revPBE gives alpha-CsCl in Pm-3m (+1% biaxial strain in the (001) plane) a strain energy of 0.896 meV per atom and a mean biaxial stress (tension positive) of 0.374 GPa.

PW91 predicts that orthorhombic Al2Ga2PSb3 in Amm2, No. 38 (remark: doubtful: the gap is so narrow that the bands may be crossed or inverted) has a calculated Eg of 0.10 eV.

DFT (LDA) gives tetragonal MgO (magnesium oxide) in P42/mnm, No. 136 (cell parameters taken from ZnO) a ⟨dNN⟩ of 1.929 Å and an average distance from the Mg site to its 4 nearest neighbors of 1.952 Å.

DFT-PBEsol predicts that rhombohedral Hf3TiW8 in R3m, No. 160 (+0.8% [0001] uniaxial strain) has a calculated Eg of 0.00 eV.

Stillinger-Weber (force field) predicts that tetragonal Hg5S3Se2 in I-4m2, No. 119 has a lowest q = 0 optical phonon frequency ν_opt (minus sign if imaginary) of 38.98 cm^-1.

PET-OMAD-S (machine-learned potential) predicts that Fe2P-type Pt2Ge (+2.25% [1-100] uniaxial strain) has a strain energy of 2.142 meV per atom and a σ (uniaxial, tension positive) of 2.007 GPa.

DFT-PBE predicts that rhombohedral In3GaS6 in R3, No. 146 (+1.5% uniaxial deformation along [11-20], cell otherwise fixed) (remark: doubtful: the gap is so narrow that the bands may be crossed or inverted) has a calculated Eg of 0.09 eV.

DFT (LDA) predicts that LuBiTi2O6 in P4/mmm (at 2 GPa) has a volume per atom of 11.3 Å³/atom.